silver aluminum gallium selenide (Ag₄Al₃GaSe₈) (space group P1, no. 1) | MS-B86bl (remark: doubtful: it includes the strain energy of another functional's geometry) | enthalpy of mixing ΔH_mix from the Pna21 end members AgAlSe₂ and AgGaSe₂ 0.751 meV/atom